Simulation summary

ruthenium vanadium tungsten oxide (RuV2WO10) (Pmn2_1, No. 31), +3% equibiaxial strain in (001) / r²SCAN / computed band gap 0.0 eV